Calculated properties

compound	space group	functional	result
trigonal IrVI$_{6}$	P$\bar{3}$1m, No. 162	HSE	calculated E$_{g}$^dir 1.76 eV; calculated electronic band gap E$_{g}$ with SOC included 1.64 eV
orthorhombic Rh$_{5}$AuZn$_{6}$	Immm, No. 71	r²SCAN	rhodium 4d density of states at the Fermi energy per eV per rhodium atom 0.63; gold 5d density of states at the Fermi energy per eV per gold atom 0.097; zinc 3d density of states at the Fermi energy per eV per zinc atom 0.015
monoclinic Mg$_{2}$Ag$_{8}$Ga	C2/m, No. 12	r²SCAN	hyperbolic bandwidth 0.00 eV; average interband ε₂ between 800 and 2500 nm 37
Rb4AgZn3F12	Im-3m	r²SCAN	minimum zinc–fluorine bond distance d$_{min}$ 1.95 Å; minimum silver–fluorine bond distance d$_{min}$ 2.22 Å; minimum rubidium–fluorine bond distance d$_{min}$ 2.95 Å